First-principles data

MgGe2I6 [C2/m] by PET-OMat-S (machine-learned potential) (remark: doubtful: it includes the strain energy of another functional's geometry) => formation energy per atom -0.70 eV per atom
Mg2SnGe2O8 [C2/m] by HSE06 hybrid DFT => calculated bandgap 4.69 eV